Calculated properties

Calculations on NO* on Ru(0001) with RPBE//rev-vdW-DF2 (remark: the same calculation in rev-vdW-DF2 missed its lab check) yield an adsorption energy (negative values indicate binding) of -2.18 eV and a formation energy E_f with respect to gaseous NH3, H2O and H2 of 1.92 eV.

With RPBE-D3//r2SCAN+rVV10, we obtain for RuO4 adsorption on diamond(100)-(2 × 1) with both dimer atoms each bearing one H (non-dissociative adsorption, θ = 0.99 nm⁻²) (remark: not checked against measurements; the gap nearly closes, so it's sensitive to the cell and method) an E_ads (negative for stable adsorption) of -0.46 eV.